Simulation summary

Calculations on InAl<sub>5</sub>N<sub>3</sub>As<sub>3</sub> in P3m1 with RPBE+D3 yield a density of states within about 0.4 eV of the Fermi energy of 0.185 states/eV per atom. With GGA-PBEsol, we obtain for Au<sub>6</sub>AsPO<sub>8</sub> in P23 (cell parameters taken from Ag<sub>6</sub>AsPO<sub>8</sub>) (remark: doubtful) a density of states within about 0.4 eV of the Fermi energy of 0.350 states/eV per atom. With r²SCAN, we obtain for MnFeAu2 in Pmmm a density of states within about 0.4 eV of the Fermi energy of 0.656 states/eV per atom and a largest on-site spin moment of 4.081 μ_B. Calculations on Ti2GeSi3 in P2/c (+3% biaxial strain in the (001) plane) with rSCAN yield a density of states within about 0.4 eV of the Fermi energy of 0.345 states/eV per atom. With GFN1-xTB (tight binding), we obtain for NbWMo<sub>2</sub>S<sub>8</sub> in P3m1 a density of states within about 0.4 eV of the Fermi energy of 0.235 states/eV per atom. Calculations on NbTiRu<sub>2</sub>O<sub>8</sub> in P2/m with GGA-PBEsol yield a density of states within about 0.4 eV of the Fermi energy of 0.652 states/eV per atom. With WC, we obtain for GeSi<sub>3</sub>C<sub>3</sub>Sn in P3m1 (under 4 GPa) a density of states within about 0.4 eV of the Fermi energy of 0.163 states/eV per atom. With TPSS, we obtain for Ca<sub>3</sub>Cu<sub>2</sub>O<sub>4</sub>Cl<sub>2</sub> in I4/mmm ((001) biaxial strain, ε = -0.5%) (remark: doubtful) a density of states within about 0.4 eV of the Fermi energy of 0.142 states/eV per atom. With GGA-PBEsol, we obtain for ordered Ta<sub>0.5</sub>Nb<sub>0.5</sub>Ru in P4mm (under 8 GPa) (remark: doubtful: the average over energy may be far from the value at the Fermi level itself, and can even change the other way) a density of states within about 0.4 eV of the Fermi energy of 0.859 states/eV per atom. Calculations on CaMg<sub>14</sub>Nb in P-6m2 (under biaxial strain of +1.6% in the (0001) plane, other dimensions fixed) with r²SCAN+D3(BJ) yield a density of states within about 0.4 eV of the Fermi energy of 0.565 states/eV per atom, an E(ε) − E(0) of 3.846 meV per atom and an average in-plane stress (tensile positive) of 1.638 GPa. Calculations on In6NP3Sb2 in P3m1 (-1.6% uniaxial strain along [1-100]) with rSCAN (remark: doubtful: the k-mesh, or the interpolation on it, may be too coarse) yield a density of states within about 0.4 eV of the Fermi energy of 0.074 states/eV per atom. Calculations on TiMoGe4 in P2/c with BLYP yield a density of states within about 0.4 eV of the Fermi energy of 0.515 states/eV per atom. Calculations on ordered Sn<sub>1.5</sub>Ge<sub>0.5</sub>C in P6<sub>3</sub>mc ((11-20) biaxial strain, ε = +3%) with rSCAN yield a density of states within about 0.4 eV of the Fermi energy of 0.209 states/eV per atom. With r²SCAN, we obtain for Pb<sub>5</sub>Si<sub>6</sub> in C2/c (under 6 GPa) a density of states within about 0.4 eV of the Fermi energy of 0.423 states/eV per atom. With GGA-PBE, we obtain for WGe2SiO8 in Immm (-1.2% biaxial strain in the (001) plane) a density of states within about 0.4 eV of the Fermi energy of 0.233 states/eV per atom, an E(ε) − E(0) of 5.251 meV per atom and an average in-plane stress (tensile positive) of -6.794 GPa. Calculations on Li2Ag3F6 in C2/m (on the lattice of Li2Cu3F6) with GGA-PBE (remark: doubtful: the average over energy may be far from the value at the Fermi level itself, and can even change the other way) yield a density of states within about 0.4 eV of the Fermi energy of 0.461 states/eV per atom. With r²SCAN, we obtain for WNb<sub>3</sub>S<sub>8</sub> in P-6m2 ((0001) biaxial strain, ε = -1%) (remark: doubtful) a density of states within about 0.4 eV of the Fermi energy of 0.495 states/eV per atom. Calculations on Hf<sub>2</sub>NbN<sub>3</sub> in I4/mmm with GGA-PBEsol (remark: doubtful) yield a density of states within about 0.4 eV of the Fermi energy of 0.364 states/eV per atom. With r²SCAN+D4, we obtain for Bi<sub>2</sub>Se in P-3m1 a density of states within about 0.4 eV of the Fermi energy of 0.463 states/eV per atom. With GGA-PBEsol, we obtain for ZrTaW<sub>4</sub>N<sub>6</sub> in P3m1 (under biaxial strain of +1.5% in the (0001) plane, other dimensions fixed) a density of states within about 0.4 eV of the Fermi energy of 0.447 states/eV per atom and an average in-plane stress (tensile positive) of 11.79 GPa. Calculations on ReMo3S4Se4 in P3m1 with PBE+D3(BJ) yield a density of states within about 0.4 eV of the Fermi energy of 0.238 states/eV per atom, a DOS spin polarization near E<sub>F</sub> of 18.09 % and a largest on-site spin moment of 0.384 μ_B. With r²SCAN, we obtain for CSi5 in P-6m2 (+1% biaxial strain in the (0001) plane, other dimensions held) a density of states within about 0.4 eV of the Fermi energy of 0.096 states/eV per atom, an E(ε) − E(0) of 2.535 meV per atom and an average in-plane stress (tensile positive) of 2.448 GPa. Calculations on GeSiCSn in P3m1 with GGA-PBE yield a density of states within about 0.4 eV of the Fermi energy of 0.333 states/eV per atom. Calculations on MnCoNi<sub>2</sub> in Pmmm (ε_[001] = -4.5%, uniaxial) with WC yield a density of states within about 0.4 eV of the Fermi energy of 1.311 states/eV per atom and a largest on-site spin moment of 2.802 μ_B. Calculations on Fe<sub>3</sub>SeTe<sub>2</sub> in P4mm (ε_[100] = +1.5%, uniaxial) with PBE+D3(BJ) yield a density of states within about 0.4 eV of the Fermi energy of 0.730 states/eV per atom, a DOS spin polarization near E<sub>F</sub> of 5.74 %, a largest on-site spin moment of 2.061 μ_B, an E(ε) − E(0) of 0.890 meV per atom and an applied uniaxial stress (σ > 0 for tension) of 0.983 GPa. Calculations on WVO4 in Cmmm (spins ferromagnetic) with r²SCAN yield a density of states within about 0.4 eV of the Fermi energy of 0.329 states/eV per atom, a DOS spin polarization near E<sub>F</sub> of 70.28 % and a largest on-site spin moment of 1.464 μ_B. Calculations on LiMg<sub>14</sub>Sn in Amm2 with GGA-PBE yield a density of states within about 0.4 eV of the Fermi energy of 0.394 states/eV per atom. With r²SCAN, we obtain for MnCoPt in I4mm a density of states within about 0.4 eV of the Fermi energy of 0.816 states/eV per atom and a largest on-site spin moment of 3.462 μ_B. Calculations on HfWV2S8 in P2/m with revPBE yield a density of states within about 0.4 eV of the Fermi energy of 0.648 states/eV per atom. With LDA, we obtain for InBN<sub>2</sub> in R32 (under 12 GPa) a density of states within about 0.4 eV of the Fermi energy of 0.117 states/eV per atom. Calculations on Chevrel-phase LiMo<sub>6</sub>Se<sub>8</sub> (ε_[1-100] = +3%, uniaxial) with GGA-PBEsol yield a density of states within about 0.4 eV of the Fermi energy of 0.540 states/eV per atom, an E(ε) − E(0) of 1.574 meV per atom and an applied uniaxial stress (σ > 0 for tension) of 0.901 GPa. Calculations on InAgO in P-42m with PBE+D3(BJ) yield a density of states within about 0.4 eV of the Fermi energy of 0.211 states/eV per atom.